According to HSE06 hybrid DFT, CuZn7Zr8 (Cmmm, #65) (middle impurity pair) (remark: doubtful: it includes the strain energy of another functional's geometry) has an energy change ΔE on forming the pair from isolated defects of 0.085 eV.
According to PET-OMAD-S (machine-learned potential), Pt11PdTe6 (P1, #1) (dopants far apart) (remark: doubtful: it relaxed to a cell whose proportions differ from the given one's by over 8%) has an energy change ΔE on forming the pair from isolated defects of 0.108 eV.
At the DFT-LDA level, Ge23Se (P1, #1) (short dopant–dopant distance) (remark: doubtful: it includes the strain energy of another functional's geometry) shows an energy change ΔE on forming the pair from isolated defects of -0.691 eV.
At the HSE06 hybrid DFT level, Sn3ZrS5BrTe2 (P1, #1) (middle impurity pair) (remark: doubtful: it includes the strain energy of another functional's geometry) shows an energy change ΔE on forming the pair from isolated defects of -0.336 eV.
According to DFT (PBEsol), Cd9Hg6Te2Se13 (Cm) (close pair) has an energy change ΔE on forming the pair from isolated defects of -0.065 eV.
According to GFN1-xTB (tight binding), SnTi17 (Pmmm, #47) (middle impurity pair) has an energy change ΔE on forming the pair from isolated defects of 0.225 eV.
At the optB88-vdW level, Pd25Nb9Ge2 (Immm, #71) (middle impurity pair) (remark: doubtful: it includes the strain energy of another functional's geometry) shows an energy change ΔE on forming the pair from isolated defects of 0.094 eV.
At the HSE06 hybrid DFT level, Zr2Hf8C7N (Cc, #9) (dopants far apart) (remark: doubtful: it includes the strain energy of another functional's geometry) shows an energy change ΔE on forming the pair from isolated defects of 0.011 eV.